Computed values

Formula & Space group & Case & Functional & Remark & Result & experiment \\
\hline
monoclinic NaOH & No. 11 & (010) face, 5.1 Å film & revPBE & doubtful: it includes the strain energy of another functional's geometry & surface energy 0.4 J/m² & - \\
zirconium telluride (ZrTe$_{5}$) & No. 63 & - & DFT (PBEsol) & doubtful: it includes the strain energy of another functional's geometry & formation energy -0.5 eV per atom & - \\
barium zinc fluoride (BaZnF$_{4}$) & No. 36 & (110) face, 8.0 Å film & DFT (r2SCAN) & - & ionization energy 6.4 eV & - \\
cubic AlN & No. 216 & (110) face, 9.3 Å film & DFT (r2SCAN) & - & electron affinity 2.8 eV & AlN (P63mc): electron affinity 1.9 eV \\
GaAl2Sb3 & Imm2 & - & HSE06@PBE & - & theoretical band gap 1.3 eV & - \\
TiIrO4 & Cmmm & - & DFT (r2SCAN) & - & density of states within about 0.4 eV of the Fermi level 0.363 states/eV per atom & - \\
Hf$_{3}$CN$_{2}$ & No. 164 & phosphorus replacing carbon (P$_{\mathrm{C}}$), 1 in 4 & DFT (PBEsol) & - & lattice constant a 3.249 Å; lattice constant c 7.910 Å; mean distance from the doped site to its 6 nearest neighbours 2.417 Å; change in volume per atom 3.542 % & - \\
α-Ga$_{2}$O$_{3}$ & No. 167 & (0001) face, 4.5 Å film & rVV10 & - & electron affinity 4.1 eV & Ga2O3 (C2/m): electron affinity 4 eV \\
Ti12In2GaSn & P-6m2 & - & PET-MAD-S 1.6 (machine-learned potential) & - & bulk modulus 117 GPa & - \\
gallium telluride (GaTe) & - & neutral tellurium-on-gallium antisite (Te$_{\mathrm{Ga}}$) in a sheet, 36-atom cell & PBE+D4 & - & work function 4.5 eV & - \\
L12 Fe$_{3}$Al & - & (111) face, 4.2 Å film & DFT (LDA) & - & magnetic moment 1.8 μB per atom & - \\
delafossite AgInO2 & R-3m & P substituting for O, 1 in 14 & DFT (PBEsol) & - & net spin moment of the cell 1 μB; largest spin moment on one atom 0.218 μB & - \\